Computed values

r²SCAN gives tetragonal Mn$_2$Pt$_9$Bi (P4/mmm) a Fermi-level density of states of 0.64 per eV per atom. r²SCAN predicts that HfTiZnIn (P4mm) has a Fermi-level density of states of 0.49 per eV per atom. r²SCAN predicts that orthorhombic CaYCuSi$_3$ (Fmmm) has a Fermi-level density of states of 0.34 per eV per atom. r²SCAN predicts that orthorhombic Cu$_2$InSn (Pmm2) has a Fermi-level density of states of 0.38 per eV per atom. r²SCAN gives TiCoPdZn (P4mm) a Fermi-level density of states of 0.40 per eV per atom. r²SCAN+rVV10 gives hexagonal Am$_3$Bi (P6$_3$/mmc) a Fermi-level density of states of 0.91 per eV per atom. r²SCAN gives tetragonal NbV$_2$Mn$_3$ (P4/mmm) a Fermi-level density of states of 0.45 per eV per atom. r²SCAN gives tetragonal Sr$_2$Pt$_4$Zn$_3$Sn (P$\bar{4}$m2) a Fermi-level density of states of 0.33 per eV per atom. r²SCAN predicts that orthorhombic YFeB$_4$ (Pbam) has a Fermi-level density of states of 0.20 per eV per atom. r²SCAN predicts that orthorhombic Mn$_5$Co (Cmmm) has a Fermi-level density of states of 0.66 per eV per atom. r²SCAN gives monoclinic Au$_9$Sn (C2/m) a Fermi-level density of states of 0.29 per eV per atom. r²SCAN predicts that monoclinic Ba$_4$CuAu (P2$_1$/c) has a Fermi-level density of states of 0.89 per eV per atom. r²SCAN gives orthorhombic YSc$_3$Au$_2$ (Pmc2$_1$) a Fermi-level density of states of 0.64 per eV per atom. r²SCAN gives tetragonal ordered LaPd$_2$As$_{1.5}$P$_{0.5}$ (P$\bar{4}$m2) a Fermi-level density of states of 0.30 per eV per atom. r²SCAN predicts that tetragonal HfTa$_4$Nb$_3$ (P4/mmm) has a Fermi-level density of states of 1.38 per eV per atom. r²SCAN predicts that orthorhombic CoRuIr$_4$ (Cmc2$_1$) has a Fermi-level density of states of 0.86 per eV per atom.